DFT results

MACE-MPA-0 (machine-learned potential) predicts that a 2D form of Zr2Sn2S4TeSe3 has an energy of mixing from ZrSnS2Se2 and ZrSnS2Te2 as such sheets of 3.004 meV/atom.